{"formula": "bare ZrO2(-111) in the monoclinic phase", "case": "reaction HfCl3* → HfCl2* + Cl* (further dissociation; following HfCl4 → HfCl3* + Cl*; the grafted Hf is bonded to two O of the surface), 1.33 nm² surface cell", "xc": "r²SCAN+rVV10", "transition-state interatomic distance of the Cl–Zr bond made in the reaction [angstrom]": 2.85, "d(Hf–Cl) at the TS (bond cleaved) [angstrom]": 3.71, "lower bound on the magnitude of the imaginary frequency at the transition state [cm⁻¹]": 72}